Simulation summary

Crystal & Space group & System & Functional & Remark & Result \\
\hline
4H(a)-tantalum(IV) selenide & - & Sr atom occupying a Ta lattice site (SrTa) (site 3 of 3), on 1 of 16 sublattice sites & r2SCAN+D3(BJ)-ATM+SOC & doubtful: it includes the strain energy of another functional's geometry & ΔE_sub 1.7 eV \\
monoclinic Al4As6BiGa4Sb & Pm & - & DFT-r2SCAN & - & ΔE_mix vs. R3m Ga2Al2As3Sb and R3m Ga2Al2As3Bi 0.726 meV/atom \\
orthorhombic AsCuLa & Cmcm & - & DFT-r2SCAN & - & mean density of states in a window of roughly ±0.4 eV centred on EF 0.587 states/eV per atom \\
SrHfP2 & R3m & Sb substituting for P (6-fold site), 1 in 14 & r2SCAN+SOC & doubtful: it includes the strain energy of another functional's geometry & ΔE_sub 1.5 eV \\
monoclinic K2S3Ti & C2/c & - & DFT-HSE06 & - & calculated widest gap in the density of states around EF 2.193 eV; calculated energy separation between the highest filled and lowest empty states 2.193 eV \\
monoclinic FH4Na5 & C2/m & - & optB88-vdW & - & calculated electronic band gap 4.0 eV \\
Sr2Ca4La & P3m1 & neutral Sr-on-La antisite, 28-atom cell, from the pure elements & DFT-r2SCAN & - & E_f 0.0 eV \\
monoclinic AgAu4(110) surface & C2/m & 3.4 Å thick & DFT-PBEsol & doubtful & E_vac − EF 5.1 eV \\